DFT results

At the r2SCAN+rVV10 level, Li3TeSe3Cl in R3m shows a nearest neighbours (Li–Cl) of 2.29 Å and a nearest neighbours (Te–Se) of 2.51 Å.